DFT results

compound & space group & theory & ∂P$_a$/∂T at constant strain at 300 K [MPa/K] & b-axis thermal pressure coefficient at 300 K [MPa/K] & ∂P$_c$/∂T at constant strain at 300 K [MPa/K] \\
\hline
chalcopyrite ZnSnAs2 & I-42d & r2SCAN+rVV10 & 1.3 & 1.3 & 1.2 \\
hexagonal Ba$_5$Bi$_3$ & P6$_3$/mcm & r2SCAN+rVV10 & 1.3 & 1.3 & 1.5 \\
trigonal CaAl$_2$Si$_2$ & P-3m1 & r2SCAN & 2.0 & 2.0 & 2.1 \\
ω-Zr & P6/mmm & r2SCAN & 2.3 & 2.3 & 1.2 \\